Calculated properties

orthorhombic CrFe14Zn (space group Cmmm) / r2SCAN / product of resistivity and electron mean free path along the least favourable axis: 14.6 ×10⁻¹⁶ Ω m² / degree of transport spin polarisation: 58 %
hexagonal AuTaS2 (space group P6_3/mmc) / r2SCAN / product of resistivity and electron mean free path along the least favourable axis: 165 ×10⁻¹⁶ Ω m²
tetragonal SrLaIn6 (space group P4/mmm) / r2SCAN / product of resistivity and electron mean free path along the least favourable axis: 13.6 ×10⁻¹⁶ Ω m²
tetragonal BaPt2Zn4 (space group P4_2/mnm) / r2SCAN / product of resistivity and electron mean free path along the least favourable axis: 23.0 ×10⁻¹⁶ Ω m²
orthorhombic ScCuAl (space group Imma) / r2SCAN / product of resistivity and electron mean free path along the least favourable axis: 12.8 ×10⁻¹⁶ Ω m²
tetragonal ordered ZrPtCuIn0.5Al0.5 (space group P-4m2) / r2SCAN / product of resistivity and electron mean free path along the least favourable axis: 24.7 ×10⁻¹⁶ Ω m²
Cr3Fe3GeAs2 (space group P-62m) / r2SCAN / product of resistivity and electron mean free path along the least favourable axis: 22.2 ×10⁻¹⁶ Ω m² / degree of transport spin polarisation: -65 %
hexagonal BaIr3Zn2 (space group P6/mmm) / r2SCAN / product of resistivity and electron mean free path along the least favourable axis: 15.0 ×10⁻¹⁶ Ω m² / degree of transport spin polarisation: 21 %
tetragonal VNi6Sn (space group P4/mmm) / r2SCAN / product of resistivity and electron mean free path along the least favourable axis: 18.2 ×10⁻¹⁶ Ω m²
orthorhombic SrRh2Zn3 (space group Cmcm) / r2SCAN / product of resistivity and electron mean free path along the least favourable axis: 29.4 ×10⁻¹⁶ Ω m²
orthorhombic V6Mo5Pd (space group Immm) / r2SCAN / product of resistivity and electron mean free path along the least favourable axis: 13.8 ×10⁻¹⁶ Ω m²
orthorhombic Rh3PdGe2 (space group Pmc2_1) / r2SCAN / product of resistivity and electron mean free path along the least favourable axis: 25.2 ×10⁻¹⁶ Ω m²
BaRuZn2In (space group P4/mmm) / r2SCAN / product of resistivity and electron mean free path along the least favourable axis: 26.8 ×10⁻¹⁶ Ω m²
trigonal Mg2Rh3Sn (space group P-3m1) / r2SCAN / product of resistivity and electron mean free path along the least favourable axis: 25.0 ×10⁻¹⁶ Ω m²
La2Au3Zn2 (space group Cmcm) / r2SCAN / product of resistivity and electron mean free path along the least favourable axis: 41.2 ×10⁻¹⁶ Ω m²
hexagonal MnAu5 (space group P-62m) / r2SCAN / product of resistivity and electron mean free path along the least favourable axis: 14.1 ×10⁻¹⁶ Ω m²